First-principles data

Calculations on the (101̄1) surface of IrLa₆O₁₂ [R3̄] (outermost layer O, subsurface LaO) with r2SCAN yield an outward relaxation of surface O atoms relative to the slab center of -0.22 Å.
With r2SCAN, we obtain for the (1 0 0) surface of Al₂EuGe [Pnma] (outermost layer Ge, subsurface EuAl) a vacuum work function of 4.13 eV.
With r2SCAN, we obtain for the (0 0 1) surface of HfPt₄Sb₄Ti₂ [I4̄2m] (outermost layer half a layer of Pt, subsurface HfSb₂, from the bulk band edges) an E_vac − E_CBM of 3.92 eV.
Calculations on gallium on the tellurium site in GaSc₃Te₆ [Cmc2₁] (4a position with (x, y, z) = (0, 0.46, 0.8)) with r2SCAN+rVV10 with HSE06 band edges (remark: further charges may be stable) yield a (3+/+) thermodynamic transition level above the valence band edge of 0.15 eV, a (3+/+) thermodynamic transition level below the conduction band edge of 0.90 eV, a (+/0) thermodynamic transition level above the valence band edge of 0.78 eV, a (+/0) thermodynamic transition level below the conduction band edge of 0.27 eV, a (0/−) thermodynamic transition level above the valence band edge of 0.84 eV and a (0/−) thermodynamic transition level below the conduction band edge of 0.21 eV.
Calculations on the (101̄1) surface of O₁₅Rh₅Sr₆ [R32] (outermost layer half a layer of O, subsurface Sr, from the bulk band edges) with r2SCAN yield an E_vac − E_CBM of 3.36 eV.
Calculations on an aluminum-on-magnesium substitution in Mg₂P₂Zn [P3m1] (1a position with (x, y, z) = (0, 0, 0)) with HSE06 yield a (+/0) thermodynamic transition level above the valence band edge of 1.65 eV and a (+/0) thermodynamic transition level below the conduction band edge of 0.00 eV.
Calculations on Sn on Bi's site in AgBi2InS5 [Cmc21] (site 4a at 0 0.35 0.28, in the growth that favours it most) with r2SCAN with HSE06 band edges (remark: further charges may be stable) yield a formation energy at the VBM for charge state +1 of 0.96 eV and a formation energy at the VBM for charge state -1 of 1.09 eV.
With r2SCAN with HSE06 band edges, we obtain for the nitrogen self-interstitial in BaN₂Zr [P4/nmm] (growth conditions most conducive to defect formation) a formation energy at the VBM for charge state -3 of 8.74 eV.
Calculations on interstitial S in AgScS2 [P-3m1] (in the growth that favours it most) with r2SCAN with HSE06 band edges yield a formation energy at the VBM for charge state +2 of 1.40 eV, a formation energy at the VBM for charge state +1 of 1.47 eV, a formation energy at the VBM for charge state 0 of 1.82 eV, a formation energy at the VBM for charge state -1 of 4.08 eV and a formation energy at the VBM for charge state -2 of 5.34 eV.
Calculations on the (0001) surface of PdSnU [P6₃/mmc] (outermost layer PdSn, subsurface U) with r2SCAN yield a vacuum work function of 4.60 eV.
Calculations on a neutral oxygen vacancy in MoO₈V₂ [Cmm2] (Wyckoff position 4e at (0, 0.19, 0.61), O-rich limit) with r2SCAN+rVV10 (remark: Another defect let the crystal relax to a form that is 2 meV per atom lower, so the crystal is unstable at 0 K, and these numbers are for the undistorted form) yield a formation energy of 0.47 eV.
With r2SCAN with HSE06 band edges, we obtain for F on O's site in SrBe3O4 [P-62c] (site 2d at 2/3 1/3 0.25, in the growth that favours it most) a formation energy ΔE_f with the Fermi level at the center of the bandgap of -0.53 eV.